Simulation summary

| Crystal | Space group | System | Theory | Remark | Result |
|---|---|---|---|---|---|
| wolframite-type GaTaO4 | P2/c | - | SevenNet-l3i5+D3(BJ) (machine-learned potential) | - | bulk modulus B 199 GPa |
| D024 Pt3Ti | P63/mmc | Bi_{Ti} center (site 2 of 2), 1-in-12 replacement | optB88-vdW | doubtful: it includes the strain energy of another functional's geometry | substitutional energy 4.29 eV |
| Cu4LaRh2 | I4/mmm | neutral Rh_{Cu} center, 28-atom supercell, elemental reference states | hybrid DFT (HSE06) | doubtful: it includes the strain energy of another functional's geometry | defect formation enthalpy ΔHf -0.43 eV |
| Al6CuNi3Pt6 | I4mm | - | EAM (force field) | doubtful: it relaxed to a cell whose proportions differ from the given one's by over 8% | polycrystalline transverse sound velocity 2.163 km s⁻¹; Debye characteristic temperature from elastic data 298.5 K |
| tetragonal SrTiO3 | I4/mcm | V substituting for Sr, 1 in 8 | r2SCAN+rVV10 | - | substitutional energy 5.30 eV |
| RbLi2InCl6 | R-3 | (11-20) surface, 6.4 Å film | vdW-DF-C09 | doubtful: it includes the strain energy of another functional's geometry | surface formation energy 0.30 J m-2 |
| InPtTh | P-62m | - | DFT-PBEsol | - | C33 189.3 GPa; C44 62.30 GPa; VRH Poisson's ratio 0.325; longitudinal wave velocity of the polycrystalline aggregate 3.852 km s⁻¹; polycrystalline transverse sound velocity 1.962 km s⁻¹; Debye characteristic temperature from elastic data 231.4 K |
| AgF12P2 | - | As_{P} center in a sheet, 1-in-6 replacement | DFT (r2SCAN) | - | a 5.099 Å; cell parameter along the b axis 5.136 Å; vertical height h between the lowest and highest atoms 6.881 Å; average distance from the dopant site to its 6 nearest neighbors 1.751 Å; per-atom area change ΔA/A0 0.772 % |